{"formula": "Co3 Ni4 Pd1", "sg": "#25", "case": "Ga(Co) center (next to 6 Co, 2 Ni and 4 Pd), 1 of 12 replaced", "xc": "PBEsol", "density of states within about 0.4 eV of the Fermi level [states/eV per atom]": 1.198, "spin polarisation near the Fermi level [%]": -62.82, "net spin moment of the cell [μB]": 29.1, "largest spin moment on one atom [μB]": 1.789}
{"formula": "Pd2 Zr1", "sg": "#139", "xc": "HSE06", "density of states within about 0.4 eV of the Fermi level [states/eV per atom]": 0.431}
{"formula": "Au1 Mg2 Rh1", "sg": "#123", "xc": "r²SCAN+SOC", "density of states within about 0.4 eV of the Fermi level [states/eV per atom]": 0.270}
{"formula": "In3 Pd2 Pt1 Y3", "sg": "#157", "case": "neutral H(i) center, periodic cell with 27 atoms", "xc": "HSE12", "density of states within about 0.4 eV of the Fermi level [states/eV per atom]": 0.470}
{"formula": "ScNi2In", "sg": "Fm-3m", "xc": "r2SCAN", "density of states within about 0.4 eV of the Fermi level [states/eV per atom]": 0.650}
{"formula": "AgCuNiSn", "sg": "R-3m", "case": "neutral Sn vacancy (next to 6 Cu and 2 Ni), 32-atom cell", "xc": "r²SCAN+rVV10", "density of states within about 0.4 eV of the Fermi level [states/eV per atom]": 0.395}
{"formula": "rock salt ScS", "sg": "#225", "case": "Re(Sc) center, 1 of 16 replaced", "xc": "TPSS", "density of states within about 0.4 eV of the Fermi level [states/eV per atom]": 0.503}
{"formula": "Al27 Cu2 Ni16", "sg": "#12", "case": "near configuration", "xc": "mBEEF", "density of states within about 0.4 eV of the Fermi level [states/eV per atom]": 0.249}
{"formula": "Ta2GaC MAX phase", "sg": "#194", "case": "Hg(Ga) center, 1 of 8 replaced", "xc": "PBEsol", "density of states within about 0.4 eV of the Fermi level [states/eV per atom]": 0.363}
{"formula": "CuZnRhO4", "sg": "Imma", "xc": "r2SCAN", "density of states within about 0.4 eV of the Fermi level [states/eV per atom]": 0.596}
{"formula": "Pt4 S4 Se3 Te1", "sg": "#156", "xc": "rVV10", "density of states within about 0.4 eV of the Fermi level [states/eV per atom]": 0.259}
{"formula": "Cd4FeOSe4", "sg": "I-4", "xc": "MS-B86bl", "density of states within about 0.4 eV of the Fermi level [states/eV per atom]": 0.129, "spin polarisation near the Fermi level [%]": -89.06, "largest spin moment on one atom [μB]": 3.395}
{"formula": "In1 Nb1 Rh2 V1", "sg": "#107", "xc": "r2SCAN", "remark": "doubtful: the average over energy may be far from the value at the Fermi level itself, and can even change the other way", "density of states within about 0.4 eV of the Fermi level [states/eV per atom]": 0.744}
{"formula": "SrMg5In2", "sg": "Immm", "case": "Sn substituting for In, 1 in 6", "xc": "MS2", "density of states within about 0.4 eV of the Fermi level [states/eV per atom]": 0.367}
{"formula": "In4 Pd3 Pt1", "sg": "#166", "case": "neutral V(Pt) center, periodic cell with 32 atoms", "xc": "r2SCAN", "density of states within about 0.4 eV of the Fermi level [states/eV per atom]": 0.357}
{"formula": "Mn1 Pd14 W1", "sg": "#123", "xc": "PBEsol", "density of states within about 0.4 eV of the Fermi level [states/eV per atom]": 1.071, "spin polarisation near the Fermi level [%]": 3.05, "largest spin moment on one atom [μB]": 3.830}
{"formula": "SrCa2YSe4", "sg": "P2/m", "case": "neutral Ca-on-Se antisite (next to 3 Ca, 2 Sr and 1 Y), 32-atom cell", "xc": "r²SCAN+D3(BJ)", "density of states within about 0.4 eV of the Fermi level [states/eV per atom]": 0.390}
{"formula": "Ru4 Si3 V1", "sg": "#123", "case": "neutral v(Si) center (site 1 of 3), periodic cell with 32 atoms", "xc": "OFR2", "density of states within about 0.4 eV of the Fermi level [states/eV per atom]": 0.353, "net spin moment of the cell [μB]": 0.000, "largest spin moment on one atom [μB]": 0.000}
{"formula": "As4 Co4 Fe2 Mn1 Ta1", "sg": "#6", "xc": "PBEsol", "density of states within about 0.4 eV of the Fermi level [states/eV per atom]": 0.784, "spin polarisation near the Fermi level [%]": -23.23, "largest spin moment on one atom [μB]": 2.930, "energy of mixing from MnFeCo2As2 and TaFeCo2As2 in the Pmc21 structure [meV/atom]": 4.846}
{"formula": "As3 Nb2", "sg": "#12", "xc": "r2SCAN", "density of states within about 0.4 eV of the Fermi level [states/eV per atom]": 0.498}
{"formula": "Ag3 Pt13", "sg": "#187", "case": "Ni(Pt) center (next to 2 Ag and 10 Pt), 1 of 26 replaced", "xc": "PBEsol", "density of states within about 0.4 eV of the Fermi level [states/eV per atom]": 1.119, "spin polarisation near the Fermi level [%]": -4.08, "largest spin moment on one atom [μB]": 0.655}
{"formula": "CrNi3Te4", "sg": "P-43m", "xc": "PBEsol", "density of states within about 0.4 eV of the Fermi level [states/eV per atom]": 0.756, "spin polarisation near the Fermi level [%]": -13.23, "largest spin moment on one atom [μB]": 1.165}
{"formula": "Ca1 Fe4 La3 O12", "sg": "#6", "case": "neutral La(Fe) center (site 2 of 2), periodic cell with 40 atoms", "xc": "HSE06", "density of states within about 0.4 eV of the Fermi level [states/eV per atom]": 0.062, "spin polarisation near the Fermi level [%]": 100, "net spin moment of the cell [μB]": 31, "largest spin moment on one atom [μB]": 4.087}
{"formula": "CaCo2SiGe", "sg": "I4mm", "case": "As substituting for Si, 1 in 5", "xc": "HSE06", "density of states within about 0.4 eV of the Fermi level [states/eV per atom]": 0.244}
{"formula": "tetragonal VIr", "case": "Ta(V) center, 1 of 16 replaced", "xc": "optB88-vdW", "density of states within about 0.4 eV of the Fermi level [states/eV per atom]": 1.041}
{"formula": "Ag1 Rh2 Sr6", "sg": "#162", "xc": "HSE06", "density of states within about 0.4 eV of the Fermi level [states/eV per atom]": 0.480}
{"formula": "Al4 Ni1 Pt4 Ru3", "sg": "#8", "case": "Pb(Pt) center (next to 3 Al and 5 Ru), 1 of 12 replaced", "xc": "r²SCAN+SOC", "density of states within about 0.4 eV of the Fermi level [states/eV per atom]": 0.682}
{"formula": "Ca3 Ni7 Zn2", "sg": "#12", "xc": "r2SCAN", "density of states within about 0.4 eV of the Fermi level [states/eV per atom]": 0.728}
{"formula": "V6RhGa", "sg": "Pm-3", "case": "Ag substituting for Rh, 1 in 4", "xc": "PBEsol", "density of states within about 0.4 eV of the Fermi level [states/eV per atom]": 1.179}
{"formula": "Sc1 Si1 Ti1", "sg": "#129", "xc": "OFR2", "density of states within about 0.4 eV of the Fermi level [states/eV per atom]": 0.857}
{"formula": "Mg1 Rh2 Si1", "sg": "#225", "case": "neutral V(Mg) center, periodic cell with 32 atoms", "xc": "HISS", "density of states within about 0.4 eV of the Fermi level [states/eV per atom]": 0.135}
{"formula": "Nb1 Si2 Ti2", "sg": "#127", "xc": "HSE06", "density of states within about 0.4 eV of the Fermi level [states/eV per atom]": 0.372}